Simulation summary

When O segregated to the coincidence interface between Ir(111) and TiN(001) (areal solute density 1/1.02 nm⁻², commensurate 16:11 surface cells, θ = 4.3°, ε(TiN) = 3.6%, 0.3%) is calculated with RPBE (remark: the same calculation in r2SCAN missed its lab check; an idealized interface, with no sites tried inside the TiN), the Rice-Wang change in the work of separation per solute atom (negative if embrittling) (solute on the Ir fracture surface) is -1.28 eV.
When Si at the coincidence interface of Cu(111) with Ti-terminated TiN(111) (one solute atom per 0.66 nm², matched at 4:3 surface cells, rotated by 30°, TiN strained by -2.4% and -2.4%) is calculated with r2SCAN (remark: this method missed its lab check; an idealized interface, with no sites tried inside the TiN; the conductor would break within itself first), the Rice-Wang change in the work of separation per solute atom (negative if embrittling) (solute on the Cu fracture surface) is 0.15 eV and the change in the work of separation per area (solute on the Cu fracture surface) is 0.04 J/m².
We ran RPBE on P at the Mo(110)/α-quartz SiO2(0001) coincidence interface with O-terminated SiO2 (areal solute density 1/1.19 nm⁻², commensurate 17:6 surface cells, θ = 4.7°, ε(SiO2) = -0.9%, -4.3%) (remark: the same calculation in r2SCAN missed its lab check; an idealized interface, with no sites tried inside the SiO2; the partner has distorted; the conductor would break within itself first; the fracture surfaces are metastable; the bare oxygen-rich face may have a lower form) and found that its Rice-Wang change in the work of separation per solute atom (negative if embrittling) (solute on the Mo fracture surface) is -1.94 eV.
When Ta segregated to the coincidence interface between Mo(110) and Si-terminated 3C-SiC(111) (areal solute density 1/0.84 nm⁻², commensurate 6:5 surface cells, θ = 19.5°, ε(SiC) = 2.3%, 0.2%) is calculated with RPBE (remark: the same calculation in r2SCAN missed its lab check; an idealized interface, with no sites tried inside the SiC), the Rice-Wang change in the work of separation per solute atom (negative if embrittling) (solute on the Mo fracture surface) is 0.10 eV.
When tin at the coincidence-lattice interface of rhodium (111) with the aluminum-terminated (0001) face of α-phase Al2O3 (areal solute density 1/0.75 nm⁻², commensurate 3:1 surface cells, θ = 30°, ε(Al2O3) = -2.2%, -2.2%) is calculated with PBEsol (remark: the same calculation in r2SCAN missed its lab check; an idealized interface, with no sites tried inside the Al2O3; the cell's two interfaces act on each other across the thin layer; a lower structure may exist; a lower, rearranged form isn't counted), the Rice-Wang change in the work of separation per solute atom (negative if embrittling) (solute on the Rh fracture surface) is -1.21 eV.
We ran r2SCAN on B at the Cu(111)/β-Si3N4(0001) coincidence interface (areal solute density 1/0.50 nm⁻², commensurate 9:1 surface cells, θ = 0°, ε(Si3N4) = -0.3%, -0.3%) (remark: this method missed its lab check; an idealized interface, with no sites tried inside the Si3N4; the fracture surfaces are metastable; may not be fully relaxed; the conductor would break within itself first; includes a transfer of charge that parted faces wouldn't have) and found that its Rice-Wang change in the work of separation per solute atom (negative if embrittling) (solute on the Si3N4 fracture surface) is -1.69 eV and its change in the work of separation per area (solute on the Si3N4 fracture surface) is -0.54 J/m².
When O at the Σ5 (001) twist grain boundary in fcc Rh (one solute atom per 0.72 nm²) is calculated with RPBE (remark: only its sign in r2SCAN was checked against measurements), the Rice-Wang change in the work of separation per solute atom (negative if embrittling) (solute left where the cleavage finds it) is -1.86 eV.
We ran r2SCAN+rVV10 on S substituting for Mo at the coincidence interface of tetragonal MoSi2(110) with two sheets of graphene (0.71 nm² per solute atom, 4:13 coincidence of surface unit cells, 13.9° in-plane rotation, strain in graphene of 2.1% and 1.8%) (remark: the same calculation in r2SCAN missed its lab check; an idealized interface, with no sites tried inside the graphene) and found that its Rice-Wang change in the work of separation per solute atom (negative if embrittling) (solute on the MoSi2 fracture surface) is -1.76 eV and its change in the work of separation per area (solute on the MoSi2 fracture surface) is -0.40 J/m².
We ran PBEsol on P substituting for Al at the Σ7 (321)[-111] symmetric tilt grain boundary in CsCl-type NiAl (one solute atom per 0.92 nm²) (remark: not checked against measurements) and found that its Rice-Wang change in the work of separation per solute atom (negative if embrittling) (solute left where the cleavage finds it) is -0.09 eV.
We ran RPBE on Sn substituting for Ti at the (011) twin boundary in C54 TiSi2 (one solute atom per 1.13 nm², with a the shortest axis and c the longest) (remark: not checked against measurements; the fracture surfaces are metastable) and found that its Rice-Wang change in the work of separation per solute atom (negative if embrittling) (solute at its most stable site on either fracture surface) is -3.00 eV.
When Cl substituting for Co at the coincidence interface of B20 CoSi(001) with Ta-terminated WC-type TaN(0001) (areal solute density 1/1.54 nm⁻², commensurate 8:21 surface cells, θ = 0°, ε(TaN) = -0.5%, -1.5%) is calculated with RPBE (remark: the same calculation in r2SCAN missed its lab check; an idealized interface, with no sites tried inside the TaN; the interface was relaxed in a higher electronic state; the host has moments that may be an artifact; the conductor would break within itself first), the Rice-Wang change in the work of separation per solute atom (negative if embrittling) (solute on the TaN fracture surface) is -5.76 eV.
We ran PBEsol on interstitial C at the coincidence interface of Al3Sc(111) with Si-terminated 3C-SiC(111) (areal solute density 1/1.16 nm⁻², commensurate 4:13 surface cells, θ = 13.9°, ε(SiC) = 4.1%, 4.1%) (remark: the same calculation in r2SCAN missed its lab check; an idealized interface, with no sites tried inside the SiC; the conductor would break within itself first; includes a transfer of charge that parted faces wouldn't have) and found that its Rice-Wang change in the work of separation per solute atom (negative if embrittling) (solute on the SiC fracture surface) is 0.13 eV.
When F interstitial at the coincidence-site-lattice interface between Al3Sc(111) and Ta-terminated TaN(0001) with the WC structure (areal solute density 1/0.87 nm⁻², commensurate 1:4 surface cells, θ = 0°, ε(TaN) = -1.6%, -1.6%) is calculated with PBEsol (remark: the same calculation in r2SCAN missed its lab check; an idealized interface, with no sites tried inside the TaN; the conductor would break within itself first), the Rice-Wang change in the work of separation per solute atom (negative if embrittling) (solute on the Al3Sc fracture surface) is -2.23 eV.
We ran RPBE on W segregant at the N-terminated Mo(110)/WC-type TaN(0001) coincidence interface (areal solute density 1/1.05 nm⁻², commensurate 15:14 surface cells, θ = 0.4°, ε(TaN) = 1.4%, -0.7%) (remark: the same calculation in r2SCAN missed its lab check; an idealized interface, with no sites tried inside the TaN; the fracture surfaces are metastable) and found that its Rice-Wang change in the work of separation per solute atom (negative if embrittling) (solute on the Mo fracture surface) is 0.02 eV.
When Mn impurity at the Σ9 (221)[1-10] symmetric tilt grain boundary in face-centered cubic Ir (solute coverage of one atom per 0.89 nm²) is calculated with PBEsol (remark: only its sign in r2SCAN was checked against measurements), the Rice-Wang change in the work of separation per solute atom (negative if embrittling) (solute at its most stable site on either fracture surface) is -0.11 eV.
We ran PBEsol on the S_Cu substitution at the CSL Σ5 (310)[001] symmetric tilt boundary in θ CuAl2 (solute coverage of one atom per 0.91 nm²) (remark: not checked against measurements) and found that its Rice-Wang change in the work of separation per solute atom (negative if embrittling) (solute at its most stable site on either fracture surface) is -1.58 eV.